Calculated properties

r2SCAN-D4//ωB97X-D3(BJ) run on gas-phase insertion reaction of SiCl2 with SiCl(CH3)3 giving CH3Si(CH3)2SiCl3 finished: molar reaction enthalpy ΔrH at T = 298 K = -145.7 kJ/mol
RPBE//PBE0-D3(BJ) run on gas-phase reaction tmeda → CH3N(CH3)CH2CH2 + N(CH3)2, tmeda: tetramethylethylenediamine (remark: not checked against measurements) finished: enthalpy change for the reaction at 298 K = 253.9 kJ/mol
ωB97M-V//ωB97X-D3(BJ) run on gas-phase reaction Si(CH3)3(OCH3) + SiF(OH)(OSiH3)2 → Si(CH3)3(OSiF(OSiH3)2) + CH3OH, second reactant: a molecular model of a silanol beside a fluoride; surface modeled: silica (remark: not checked against measurements) finished: molar reaction enthalpy ΔrH at T = 298 K = -24.7 kJ/mol, Gibbs free energy change for the reaction at 100 °C and 1 bar = -11.7 kJ/mol, Gibbs free energy change for the reaction at 200 °C and 1 bar = -7.9 kJ/mol, Gibbs free energy change for the reaction at 300 °C and 1 bar = -4.1 kJ/mol, Gibbs free energy change for the reaction at 400 °C and 1 bar = -0.1 kJ/mol
CCSD(T)//PBE0-D3(BJ) run on gas-phase reaction CoCp2 → CoCp + Cp (remark: not checked against measurements; a large T1 diagnostic; a ground state's spin is unsure) finished: enthalpy change for the reaction at 298 K = 419.3 kJ/mol
ωB97M-V//PBE0-D3(BJ) run on gas-phase reaction Co(acac)2 + NH3 → Co(NH2)(acac) + Hacac, acac: acetylacetonato (remark: not checked against measurements) finished: ΔH(298 K) of reaction = 156.1 kJ/mol, ΔG_rxn at 298 K and 1 bar = 136 kJ/mol, ΔG_rxn at 500 K and 1 bar = 122 kJ/mol, ΔG_rxn at 700 K and 1 bar = 107 kJ/mol
PBE0-D3(BJ) run on gas-phase reaction Sn(NEt2)2 → Sn(NHEt)(NEt2) + C2H4 (remark: not checked against measurements) finished: ΔH(298 K) of reaction = 73.1 kJ/mol, ΔS of reaction at T = 298 K and p = 1 bar = 172 J/(mol K)
ωB97M-V//PBE0-D3(BJ) run on gas-phase reaction RuCpEt(CO)2 + H2O → RuEt(OH)(CO)2 + CpH (remark: not checked against measurements) finished: ΔH(298 K) of reaction = 194.5 kJ/mol, ΔG_rxn at 298 K and 1 bar = 184 kJ/mol, ΔG_rxn at 500 K and 1 bar = 176 kJ/mol, ΔG_rxn at 700 K and 1 bar = 169 kJ/mol
ωB97M(2)//PBE0-D3(BJ) run on gas-phase reaction GaMe2(OiPr) + H2O → GaMe2(OH) + iPrOH (remark: not checked against measurements) finished: ΔH(298 K) of reaction = 3.3 kJ/mol
r2SCAN-D4//PBE0-D3(BJ) run on gas-phase reaction RhF6 → RhF5 + F (remark: not checked against measurements) finished: enthalpy change for the reaction at 298 K = 269.2 kJ/mol
r2SCAN+rVV10//PBE0-D3(BJ) run on gas-phase reaction CH3CH(CH3)NCHCH3 → CH3CHCH2 + CH3CHNH (remark: not checked against measurements) finished: enthalpy change for the reaction at 298 K = 97.8 kJ/mol
PBE0-D3(BJ) run on the gas-phase reaction WBr5 + SiH4 → WHBr4 + SiH3Br (remark: not checked against measurements; spin-orbit coupling is treated only roughly) finished: ΔH(298 K) of reaction = 3.2 kJ/mol, ΔS of reaction at T = 298 K and p = 1 bar = 32 J/(mol K)
ωB97M-V//PBE0-D3(BJ) run on the gas-phase reaction ZrCl3 → ZrCl2 + Cl (remark: not checked against measurements; a ground state's spin is unsure) finished: enthalpy change for the reaction at 298 K = 513.1 kJ/mol
rev-vdW-DF2//PBE0-D3(BJ) run on gas-phase reaction Zn(C2H5)(dmap) → ZnH(C2H5) + CH3N(CH3)CH2C(CH3)O, dmap: 1-dimethylamino-2-propoxide (remark: not checked against measurements) finished: enthalpy change for the reaction at 298 K = 133.1 kJ/mol
ωB97M(2)//PBE0-D3(BJ) run on gas-phase reaction H2O2 → H2 + O2 (remark: not checked against measurements) finished: enthalpy change for the reaction at 298 K = 124.5 kJ/mol
ωB97M(2)//PBE0-D3(BJ) run on the gas-phase reaction ZrF4 + NH3 → ZrF3(NH2) + HF (remark: not checked against measurements) finished: ΔH(298 K) of reaction = 112.5 kJ/mol
rev-vdW-DF2//PBE0-D3(BJ) run on gas-phase reaction cyclo[CH(CH2CH3)CH2CH2CH2CH2] → cyclo[CH(CH2)CH2CH2CH2CH2] + CH3 (remark: not checked against measurements) finished: enthalpy change for the reaction at 298 K = 365.4 kJ/mol
ωB97M-V//ωB97X-D3(BJ) run on metathesis reaction RuOF4 + BH3 → RuH(O)F3 + BH2F in the gas phase (remark: not checked against measurements; a species has a lower, rearranged form) finished: molar reaction enthalpy ΔrH at T = 298 K = -191.0 kJ/mol, Gibbs free energy change for the reaction at 100 °C and 1 bar = -202.1 kJ/mol, Gibbs free energy change for the reaction at 200 °C and 1 bar = -205.0 kJ/mol, Gibbs free energy change for the reaction at 300 °C and 1 bar = -207.6 kJ/mol, Gibbs free energy change for the reaction at 400 °C and 1 bar = -210.3 kJ/mol
ωB97M-V//PBE0-D3(BJ) in PySCF run on the gas-phase reaction IrHCl2 → IrCl + HCl (remark: not checked against measurements; spin-orbit coupling is treated only roughly) finished: ΔH(298 K) of reaction = 208.4 kJ/mol
CCSD(T)//PBE0-D3(BJ) run on gas-phase reaction SiF3CH3 → SiF3CH2 + H (remark: not checked against measurements) finished: enthalpy change for the reaction at 298 K = 429.7 kJ/mol
PW6B95-D3(BJ)//ωB97X-D3(BJ) run on metathesis reaction TaF5 + Al(CH3)2Cl → TaClF4 + Al(CH3)2F in the gas phase (remark: not checked against measurements) finished: molar reaction enthalpy ΔrH at T = 298 K = 4.6 kJ/mol
r2SCAN+rVV10//PBE0-D3(BJ) run on gas-phase reaction Al(C2H5)2Br → AlH(C2H5)Br + C2H4 (remark: the same calculation in ωB97M-V missed its lab check) finished: enthalpy change for the reaction at 298 K = 133.3 kJ/mol
rev-vdW-DF2//PBE0-D3(BJ) run on gas-phase reaction Ni(CH2CHCH2)2 → Ni + CH2CHCH2CH2CHCH2 (remark: not checked against measurements; a ground state's spin is unsure) finished: enthalpy change for the reaction at 298 K = 364.3 kJ/mol
CCSD(T)//PBE0-D3(BJ) run on the gas-phase reaction Ta(CH3)3Cl2 → Ta(CH3)2Cl2 + CH3 (remark: not checked against measurements) finished: enthalpy change for the reaction at 298 K = 247.8 kJ/mol
r2SCAN-D4//PBE0-D3(BJ) run on gas-phase reaction MoCl5 + NH3 → MoCl4(NH2) + HCl (remark: not checked against measurements) finished: ΔH(298 K) of reaction = -12.8 kJ/mol
ωB97M(2)//PBE0-D3(BJ) run on gas-phase reaction Hf(NMe2)3(NEt2) → HfH(NMe2)3 + EtN=CHMe (remark: not checked against measurements) finished: ΔH(298 K) of reaction = 174.6 kJ/mol
CCSD(T)//PBE0-D3(BJ) run on gas-phase reaction GaH2(nPr) → GaH + C3H8 (remark: not checked against measurements) finished: ΔH(298 K) of reaction = 40.5 kJ/mol
PBE0-D3(BJ) run on gas-phase reaction Ru(dmpd)2 + NH3 → Ru(dmpd)(NH2) + Hdmpd, dmpd: 2,4-dimethylpentadienyl (remark: not checked against measurements) finished: ΔH(298 K) of reaction = 165.8 kJ/mol, ΔS of reaction at T = 298 K and p = 1 bar = 88 J/(mol K)
CCSD(T)//PBE0-D3(BJ) run on gas-phase reaction V(OMe)4 + NH3 → V(NH2)(OMe)3 + MeOH (remark: not checked against measurements) finished: ΔH(298 K) of reaction = 46.0 kJ/mol
PW6B95-D3(BJ)//ωB97X-D3(BJ) run on the gas-phase protolysis Rh(C2H4)2Cp + HI → Rh(C2H4)2I + CpH (remark: the same calculation in ωB97M-V missed its lab check on transition metals' reaction enthalpies) finished: molar reaction enthalpy ΔrH at T = 298 K = 62.8 kJ/mol
r2SCAN-D4//ωB97X-D3(BJ) run on gas-phase reaction HF + cyclo[OSiH2OSiH2OSiH2] → HOSiH2OSiH2OSiH2F, second reactant: a molecular model of a siloxane ring of three Si; surface modeled: silica (remark: not checked against measurements) finished: molar reaction enthalpy ΔrH at T = 298 K = -61.7 kJ/mol
rev-vdW-DF2//PBE0-D3(BJ) run on gas-phase reaction Al(N(CH3)2)2Cl → AlH(N(CH3)2)Cl + CH3NCH2 (remark: not checked against measurements) finished: enthalpy change for the reaction at 298 K = 152.2 kJ/mol
ωB97M-V//ωB97X-D3(BJ) run on protolytic elimination of HCl from ZrCl4 + CH3OH to form Zr(CH3O)Cl3 in the gas phase (remark: this method missed its lab check on transition metals' reaction enthalpies) finished: molar reaction enthalpy ΔrH at T = 298 K = -9.4 kJ/mol, Gibbs free energy change for the reaction at 100 °C and 1 bar = -7.8 kJ/mol, Gibbs free energy change for the reaction at 200 °C and 1 bar = -6.7 kJ/mol, Gibbs free energy change for the reaction at 300 °C and 1 bar = -5.7 kJ/mol, Gibbs free energy change for the reaction at 400 °C and 1 bar = -4.6 kJ/mol